| Crystal | System | Theory | Remark | Result |
|---|---|---|---|---|
| clean Cu(111) | reaction SiH2(NEt2)2 → C8H21N2Si* + H* (by C-H scission; SiH2(NEt2)2 = bis(diethylamino)silane) at a full inhibitor layer of aniline (bound by aniline → C6H6N* + ½ H2; 5.4 per nm²), 1.48 nm² cell, gas at 10 Pa | transition-state theory on optB88-vdW//r2SCAN+rVV10 | not checked against measurements; a surface atom is drawn up, over an unknown barrier; from a constrained structure, not a true saddle; the final products' energy is unknown; with estimated vibrations | log10 of the net rate per site in s⁻¹, ignoring competing reactions (150 °C) -23.3; log10 of the net rate per site in s⁻¹, ignoring competing reactions (250 °C) -19.4; log10 of the net rate per site in s⁻¹, ignoring competing reactions (350 °C) -16.7 |
| bare Ru(0001) | reaction [C6H4FN]H* + Ru(EtCp)2 → [C6H4FN]Ru(EtCp)* + EtCpH (Ru(EtCp)2 = bis(ethylcyclopentadienyl)ruthenium) at a full inhibitor layer of FC6H4NH2 (bound by FC6H4NH2 → C6H5NF* + ½ H2; 2.5 per nm²), 1.57 nm² cell, gas at 10 Pa | transition-state theory on r2SCAN+rVV10 | not checked against measurements; with estimated vibrations | log10 of the net rate per site in s⁻¹, ignoring competing reactions (150 °C) -22.3; log10 of the net rate per site in s⁻¹, ignoring competing reactions (250 °C) -18.3; log10 of the net rate per site in s⁻¹, ignoring competing reactions (350 °C) -15.6 |
| TiN (100), bare | reaction C4H10O3P* + H2O → BuPO3H2 + OH* at a full inhibitor layer of butylphosphonic acid (bound by BuPO3H2 → PC4H10O3* + ½ H2; 5.6 per nm²), 1.78 nm² cell, gas at 10 Pa | transition-state theory on r2SCAN+rVV10 | this method missed its lab check on layers' densities and losses; a higher saddle may lie on the way; its electronic state is in doubt | log10 of the net rate per site in s⁻¹, ignoring competing reactions (150 °C) -17.1; log10 of the net rate per site in s⁻¹, ignoring competing reactions (250 °C) -13.6; log10 of the net rate per site in s⁻¹, ignoring competing reactions (350 °C) -11.2; log10 of the net rate per site in s⁻¹, ignoring competing reactions (450 °C) -9.4 |
| clean W(110) | reaction [C2H3O2]* + MoO2(acac)2 → acac* + [C2H3O2]MoO2(acac)* (MoO2(acac)2 = bis(acetylacetonato)dioxomolybdenum) at a full inhibitor layer of acetic acid (bound by AcOH → C2H3O2* + ½ H2; 7.4 per nm²), less one molecule per cell,, 1.48 nm² cell, gas at 10 Pa | transition-state theory on optB88-vdW//r2SCAN+rVV10 | not checked against measurements; from a constrained structure, not a true saddle; its electronic state is in doubt; the final products' energy is unknown; with estimated vibrations | log10 of the net rate per site in s⁻¹, ignoring competing reactions (150 °C) -70.6; log10 of the net rate per site in s⁻¹, ignoring competing reactions (250 °C) -58.3; log10 of the net rate per site in s⁻¹, ignoring competing reactions (350 °C) -49.8 |
| amorphous HfO$_{2}$ surface bearing 6.7 OH groups per nm² | reaction O-H* + HfCl4 → O-HfCl3* + HCl at a full inhibitor layer of methanethiol (bound by MeSH + OH* → CH3S* + H2O; 3.3 per nm²), 1.19 nm² cell, gas at 10 Pa | transition-state theory on HSE06-D3(BJ)//r2SCAN+rVV10 | not checked against measurements; one patch of a glass that a learned potential made; with estimated vibrations | log10 of the net rate per site in s⁻¹, ignoring competing reactions (150 °C) 4.2; log10 of the net rate per site in s⁻¹, ignoring competing reactions (250 °C) 4.1; log10 of the net rate per site in s⁻¹, ignoring competing reactions (350 °C) 4.1 |
| amorphous SiO$_{2}$ surface bearing 4.1 OH groups per nm² | reaction O-H* + Ru(EtCp)2 → O-Ru(EtCp)* + EtCpH (Ru(EtCp)2 = bis(ethylcyclopentadienyl)ruthenium) at a full inhibitor layer of acetylacetone (enol) (bound by Hacac → C5H7O2* + H*; 0.7 per nm²), 1.45 nm² cell, gas at 10 Pa | transition-state theory on optB88-vdW//r2SCAN+rVV10 | not checked against measurements; one patch of a glass that a learned potential made; the slab has a lower form; with estimated vibrations | log10 of the net rate per site in s⁻¹, ignoring competing reactions (250 °C) -9.7; log10 of the net rate per site in s⁻¹, ignoring competing reactions (350 °C) -8.0 |